Simulation summary

Formula; System; Theory; Remark; Result
organosilicate glass (SiCOH) with CH2 as a quarter of its bridges (modelled as Si32C16O48H32); reaction Si-C + HF → Si-F + H-C of one molecule with one Si-C bond, at one 1.85 Å bond picked for a low transition state, with the attacked Si bonded to 2 O and 2 C, and the leaving C to 2 H and 2 Si at angles of 107°, 108° and 120° to the bond, with the molecule beside it, before it reacts; r2SCAN+rVV10; the glass is a bond-switching model; "Si–C distance (attacked atom to leaving atom) 1.86 Å; interatomic distance from the attacked Si center to the F of the reacting molecule 3.92 Å; separation of the migrating hydrogen from the molecule-derived fluorine 0.96 Å; C···H distance (leaving atom to transferred atom) 3.33 Å"
hydrogenated amorphous silicon carbonitride (a-SiCN:H, 39 at.% H, Si36N22C28H54 cell); reaction Si-C + CH3OH → Si-OCH3 + H-C of one molecule with one Si-C bond, at one 1.89 Å bond picked for a low product, with the attacked Si bonded to 1 H, 1 N and 2 C, and the leaving C to 1 H and 3 Si at angles of 90°, 110° and 146° to the bond, with the molecule beside it, before it reacts; r2SCAN+rVV10; the glass is a bond-switching model; "Si–C distance (attacked atom to leaving atom) 1.88 Å; interatomic distance from the attacked Si center to the O of the reacting molecule 4.41 Å; separation of the migrating hydrogen from the molecule-derived oxygen 0.97 Å; C···H distance (leaving atom to transferred atom) 4.05 Å"
H-containing amorphous SiOCN (11 at.% H, simulated as Si40O40N18C10H14); reaction Si-C + H2O → Si-OH + H-C of one molecule with one Si-C bond, at one 1.88 Å bond picked as typical, with the attacked Si bonded to 2 O, 1 N and 1 C, and the leaving C to 4 Si at angles of 105°, 111° and 122° to the bond, in the product; r2SCAN+rVV10; "the glass is a bond-switching model; other bonds change too"; "Si–C distance (attacked atom to leaving atom) 2.85 Å; interatomic distance from the attacked Si center to the O of the reacting molecule 1.67 Å; separation of the migrating hydrogen from the molecule-derived oxygen 2.38 Å; C···H distance (leaving atom to transferred atom) 1.08 Å"
organosilicate glass (SiCOH) with CH3/Si = 2/3 (Si27C18O45H54 model); reaction Si-CH3 + CH3OH → Si-OCH3 + CH4 of one molecule with one Si-CH3 bond, single representative site, Si-C length 1.83 Å, attacked Si coordination 3 O + 1 C, leaving C coordination 3 H + 1 Si, angles at C of 108, 111 and 113 deg to the bond, intact molecule beside it; r2SCAN+rVV10; the glass is a bond-switching model; "Si–C distance (attacked atom to leaving atom) 1.84 Å; interatomic distance from the attacked Si center to the O of the reacting molecule 2.96 Å; separation of the migrating hydrogen from the molecule-derived oxygen 0.97 Å; C···H distance (leaving atom to transferred atom) 2.76 Å"